DFT results

The reaction Si-N + HF → Si-F + H-N of one molecule with one Si-N bond in amorphous SiOCN with 11 at.% H (Si40O40N18C10H14 model) (at one 1.75 Å bond picked for a low product, with the attacked Si bonded to 2 O and 2 N, and the leaving N to 3 Si at angles of 125° and 126° to the bond, at the transition state) was studied in r2SCAN+rVV10 (remark: the glass is a bond-switching model), where its net charge on the attacked Si by Bader partitioning equals 3.18 e, its QTAIM charge of the leaving N atom equals -2.13 e, its atoms-in-molecules (AIM) net charge of the molecule's fluorine equals -0.81 e and its Bader charge on the transferred H atom equals 0.56 e. Within r2SCAN, interstitial Co in α-Al2O3 [R-3c] (in its lowest form at each charge) (remark: not checked against measurements) is found to have a (+3/+2) defect level above the top of the valence band of 1.85 eV, a pressure coefficient of ε(+3/+2) − EV of -3 meV/GPa and a pressure coefficient of EC − ε(+3/+2) of 53 meV/GPa. a neutral Si atom interacting with a neutral V atom in vacuum (classical trajectories on the repulsive branch of the lowest potential curve found, at the stated c.m. energy) was studied in scalar-relativistic ωB97M-V (remark: not checked against measurements), where its MTCS at 100 eV equals 3.08 Å², its MTCS at 300 eV equals 1.82 Å², its MTCS at 1000 eV equals 0.817 Å² and its MTCS at 3000 eV equals 0.365 Å². Within ωB97M(2)//PBE0-D3(BJ), the gas-phase reaction AuCl(N2) → AuCl + N2 (remark: this method missed its lab check) is found to have an enthalpy of bond dissociation at 298 K of 110.5 kJ/mol. An N atom (bonded to 2 Si at 1.63 to 1.65 Å with an angle of 127°; 0.0 Å from the defect's centre; 0.3 Å into the amorphous Si3N4 from the interface) at an N dangling bond (backed by two Si) (charge -1; 0.3 Å into the amorphous Si3N4 from the interface) in a stack of Si3N4/Si(001) stack was studied in HSE06 ΔSCF (remark: atoms' shifts narrowly missed their lab check; one small model of the interface), where its N 1s binding energy shift relative to the average inside the defect-free amorphous Si3N4 equals -2.63 eV. Within r2SCAN, cleavage on the (110) plane of GaAs [F-43m] (cut between atomic planes 2.00 Å apart, with Ga and As outermost on both sides) is found to have a cleavage stress σ at an opening of 1.05 Å (unrelaxed) of 13.8 GPa, a cleavage stress σ at an opening of 1.4 Å (unrelaxed) of 9.77 GPa, a cleavage stress σ at an opening of 1.9 Å (unrelaxed) of 5.02 GPa, a cleavage stress σ at an opening of 2.6 Å (unrelaxed) of 1.82 GPa and a cleavage stress σ at an opening of 3.6 Å (unrelaxed) of 0.37 GPa. Within r2SCAN+rVV10, the reaction Si-O + H2O → Si-OH + H-O of one molecule with one Si-O bond in amorphous SiO2 of ordinary density, built by bond switching (at one 1.63 Å bond picked for a low transition state, with the attacked Si bonded to 4 O, and the leaving O to 2 Si at an angle of 130° to the bond, in the product) (remark: the glass is a bond-switching model) is found to have a Si–O distance (attacked atom to leaving atom) of 2.75 Å, a separation between the Si under attack and the incoming molecule's O of 1.63 Å, a distance d(O–H) between the molecule's O and the H being transferred of 1.75 Å and an O···H distance (leaving atom to transferred atom) of 0.98 Å. Within a mean-field microkinetic model on RPBE//rev-vdW-DF2 (worse than guessing on published processes), thermal NbSi2 ALD on Si-terminated NbSi2(10-12) with Nb(N(CH3)2)5 as the niobium precursor and Si3H8 as the subsequent co-reactant (doses: 10 Pa for 2 s then 100 Pa for 10 s, with 5 s purges) (remark: this model missed its lab check; growth from the precursor alone may be false; the model has no sink for the precursor's carbon, so any that stays limits growth; saturation is unsure, as dense layers rebuild the surface; no growth of NbSi2; that may be false, as this functional puts deposition too far uphill) is found to have a net Nb loading per cycle at T = 400 °C of 0.00 atoms/nm² and a net Si loading per cycle at T = 400 °C of 0.00 atoms/nm².